Al₅As₆Ga₃Sb₂ [No. 160] was studied in BEEF-vdW, where its C33 equals 117.9 GPa, its C44 equals 30.91 GPa, its VRH Poisson's ratio equals 0.246 and its estimated Vickers hardness (empirical correlation) equals 5.202 GPa.
Within GGA-PBEsol, Bi₂Cs₃CuRb₂ [No. 166] is found to have a C33 of 34.44 GPa, a C44 of 3.69 GPa, a frequency of the highest optical mode at Γ in the computed cell of 210.4 cm-1, a VRH Poisson's ratio of 0.304, an aggregate compressional wave velocity VP of 2.045 km s⁻¹ and a vt (polycrystal) of 1.084 km s⁻¹.
Au₂BiCu₂Sn₃ [No. 156] was studied in GGA-PBEsol, where its C33 equals 160.8 GPa, its C44 equals 37.78 GPa, its VRH Poisson's ratio equals 0.356, its aggregate compressional wave velocity VP equals 3.440 km s⁻¹, its vt (polycrystal) equals 1.625 km s⁻¹ and its θD^el equals 197.1 K.
Within r²SCAN, CdO₃Sn [No. 161] is found to have a C33 of 214.8 GPa, a C44 of 79.87 GPa, a VRH Poisson's ratio of 0.303, an aggregate compressional wave velocity VP of 6.132 km s⁻¹, a vt (polycrystal) of 3.260 km s⁻¹ and a θD^el of 468.7 K. Measurements on CdO3Sn (perovskite structure, Pnma) find a longitudinal speed of sound of 6.33 km/s (polycrystal) and a transverse speed of sound of 3.38 km/s (polycrystal).
P₂SbSn₄ [No. 166] was studied in r²SCAN, where its C33 equals 81.06 GPa, its C44 equals 35.32 GPa, its VRH Poisson's ratio equals 0.244, its aggregate compressional wave velocity VP equals 3.917 km s⁻¹, its vt (polycrystal) equals 2.279 km s⁻¹ and its θD^el equals 256.4 K.
Within GGA-PBEsol, Zr2Ti4CrN7 [I4/mmm] (remark: not the ground state) is found to have a C33 of 568.6 GPa, a C44 of 130.4 GPa, a largest on-site spin moment of 2.070 μB and a VRH Poisson's ratio of 0.241.
N₂OSnTi₄ [No. 187] was studied in GGA-PBEsol, where its C33 equals 338.6 GPa, its C44 equals 101.5 GPa, its VRH Poisson's ratio equals 0.270, its aggregate compressional wave velocity VP equals 7.289 km s⁻¹, its vt (polycrystal) equals 4.094 km s⁻¹ and its θD^el equals 596.3 K.
Within GGA-PBEsol, RuSc₂Zn₄ [No. 129] is found to have a C33 of 200.2 GPa, a C44 of 54.26 GPa, a VRH Poisson's ratio of 0.266, an aggregate compressional wave velocity VP of 5.398 km s⁻¹, a vt (polycrystal) of 3.049 km s⁻¹ and a θD^el of 403.5 K.